Computed values

compound  symmetry  functional  minimum optical phonon frequency ω_min at the Γ point (imaginary modes negative) [cm^-1]
Co2Ni2PtAl5  P2/m  SevenNet-l3i5 (machine-learned potential)  72.71